DFT results

## calcite LuBO₃ (No. 167), -1% biaxial strain parallel to (0001)
PBEsol results
mean electron effective mass: 0.48 m_e

## monoclinic ordered WS₁.₂₅Se₀.₇₅ (No. 6), (001) biaxial strain, ε∥ = +1%, ε⊥ = 0
r²SCAN results
mean electron effective mass: 0.43 m_e

## orthorhombic Ti₂LaKO₆ (No. 38)
WC results
mean electron effective mass: 0.59 m_e

## trigonal Ga₂InYO₆ (No. 164), +3% biaxial strain parallel to (0001)
LDA results
mean electron effective mass: 0.29 m_e

## orthorhombic BiY₃O₄Se₂ (No. 38), +1% biaxial strain parallel to (010)
r2SCAN+rVV10 results
mean electron effective mass: 0.93 m_e

## monoclinic SnSi₂O₆ (No. 15)
GLLB-SC results
mean electron effective mass: 0.54 m_e

## ZrTi2GeO8 (Cm), +3% shear strain between [100] and [010]
LDA results
remark: doubtful
mean electron effective mass: 0.99 m_e

## rhombohedral BiLiO₃ (No. 167), lattice fixed to that of LiNbO₃
PBEsol results
mean electron effective mass: 0.57 m_e

## orthorhombic GeS
rev-vdW-DF2 results
mean electron effective mass: 0.26 m_e

## monoclinic W₄S₃Se₄Te (No. 8), uniaxial strain ∥ [010]: +0.8%
rev-vdW-DF2 results
remark: doubtful
mean electron effective mass: 0.56 m_e

## rhombohedral ordered Ge₁.₅Si₁.₅N₄ (No. 146)
LDA results
mean electron effective mass: 0.37 m_e

## rhombohedral GaYO₃ (No. 155)
AM05 results
mean electron effective mass: 0.37 m_e

## tetragonal TaYO₄ (No. 115)
PBEsol results
remark: doubtful
mean electron effective mass: 0.65 m_e

## GeSi6C7 (R3m), on the lattice of SnSi6C7
PBE results
mean electron effective mass: 0.41 m_e

## Ga4Al2P3As3 (P3m1), +0.5% uniaxial strain along [11-20]
LDA results
mean electron effective mass: 0.11 m_e

## trigonal ordered Mg₀.₇₅Zn₀.₂₅S (No. 156)
PBEsol results
mean electron effective mass: 0.23 m_e

## orthorhombic AlGaSc₂N₄ (No. 44), uniaxial strain ∥ [010]: +1.5%
PBEsol results
remark: doubtful
mean electron effective mass: 0.27 m_e

## tetragonal TeMoO₆ (No. 99)
PBEsol results
mean electron effective mass: 0.34 m_e

## Ba3ZrTi2O9 (P4/mmm)
PBEsol results
mean electron effective mass: 0.63 m_e

## Hf3GeO8 (Amm2)
LDA results
mean electron effective mass: 0.61 m_e

## cubic RbCs₂AsBr₆ (No. 225)
LAK results
mean electron effective mass: 0.51 m_e

## cubic ordered Sc₀.₂₅Al₀.₇₅N (No. 215), lattice fixed to that of GaAl₃N₄
rVV10 results
mean electron effective mass: 0.71 m_e

## BaSrTi2O6 (P4/mmm), +1.5% biaxial strain in the (100) plane, other dimensions held
PBEsol results
mean electron effective mass: 0.58 m_e

## trigonal ZnCd₂MgS₄ (No. 156), uniaxial strain ∥ [112̄0]: -0.8%
mBJ results
mean electron effective mass: 0.33 m_e